Simulation summary

Compound	Space group	System	Theory	Remark	Result
beta-dichromium nitride	P3̄1m	+1% axial strain in the [11̄00] direction	DFT-r2SCAN	-	mean lateral strain ε_lat -0.313 %
NiAs-type ScTe	P63/mmc	-1.5% biaxial strain in the (10-10) plane	DFT-r2SCAN	-	calculated energy gap 0.0 eV
BiSbTa₂Ti₂	I4mm	-	N12	doubtful: it relaxed to a cell whose proportions differ from the given one's by over 8%	mean atomic volume 19 Å^3/atom
KRbSe₅	Cm	-	N12	-	electron effective mass m* 0.54 mₑ
FeRu₃	I4/mmm	-	DFT-r2SCAN	not the ground state	magnetic moment 0.5 μB/atom
Zr2PtNiSi2	R3m	-	mBEEF	-	E_f -1.0 eV/atom
Mo₄SeTe₇	Cm	-	r2SCAN+rVV10	-	mean atomic volume 25 Å^3/atom
Mo₆NbTaTi	P312	-0.75% (0001) biaxial strain	MACE-MPA-0 (machine-learned potential)	-	mean atomic volume 16 Å^3/atom
GaHf₄In	Cmmm	uniaxial ε_[010] = +2.4%, ε⊥ = 0	DFT (LDA)	-	D(E) averaged from about 0.2 eV below to about 0.2 eV above EF 0.440 states/eV per atom
Ni₇Pt	P6̄m2	+2.4% (0001) biaxial strain	MS-B86bl	-	D(E) averaged from about 0.2 eV below to about 0.2 eV above EF 0.928 states/eV per atom; spin polarization around the Fermi energy -64.28 %; largest local magnetic moment (spin contribution) 0.814 Bohr magnetons
Ti3Cu2Al4	C2/m	-	PET-OMAD-S (machine-learned potential)	without LO-TO splitting	highest Γ-point phonon frequency 414 cm-1
Cd₃SeSn₂Te₄	Cm	-	DFT-HSE06	-	calculated energy gap 1.2 eV
Ca₂Ga₄Li₃Ni	P4̄m2	-	MACE-MPA-0 (machine-learned potential)	-	E_f -0.3 eV/atom
CrB-type YGe	Cmcm	-	DFT-r2SCAN	-	D(E) averaged from about 0.2 eV below to about 0.2 eV above EF 0.456 states/eV per atom; mean Fermi speed 4.974 10⁵ m/s; shear modulus (VRH average) 58.15 GPa; E_Hill 141.9 GPa; Poisson's ratio (Voigt–Reuss–Hill average) 0.220; longitudinal sound velocity vl (polycrystalline) 5.239 km s⁻¹
MgPbSnTe₃	P3m1	-	DFT (LDA)	-	mean atomic volume 29 Å^3/atom
Cu₂HfMnS₄	Fmm2	-	HISS	-	electron effective mass m* 0.92 mₑ